Simulation summary

When Ba5OSe4 (Immm, no. 71) is calculated with DFT (r2SCAN), the effective mass of electrons is 0.57 mₑ. We ran hybrid DFT (HSE06) on SrC2 (C2/m, no. 12) and found that its mass per unit volume is 3.195 g/cm3, its mean nearest-neighbour (NN) spacing is 1.749 Å, its lattice constant a is 7.621 Å, its b-axis length is 4.096 Å, its unit cell dimension c is 7.804 Å and its angle between the a and c axes of the conventional cell is 107.7 deg. Measurements on SrC2 (I4/mmm) find a density of 3.26 g/cm³ (X-ray density). When In2Al3P5 (Imm2, no. 44) is calculated with PET-MAD-S 1.6 (machine-learned potential), the cell volume per atom is 22 Å³/atom. When Ca2Zn2SeS3 (C2, no. 5) is calculated with PET-OMAD-S (machine-learned potential) (remark: without LO-TO splitting), the highest-frequency Γ mode without LO–TO splitting is 332 1/cm. When Zn2CdSe2Te (Cmc21, no. 36) is calculated with DFT (r2SCAN), the static dielectric constant κ is 10. When ScSn2TaO6 (Amm2, no. 38) is calculated with HSE06+BSE, the refractive index at 589 nm including excitonic effects is 2.588. When AuCu I is calculated with GW (G₀W₀@PBE), the theoretical band gap is 0.0 eV. When ScCa2BiO6 (R3) (+2.25% shear strain between [0001] and [11-20]) is calculated with PET-OMat-S (machine-learned potential), the strain-induced change in total energy is 1.405 meV atom⁻¹ and the shearing stress is 1.458 GPa.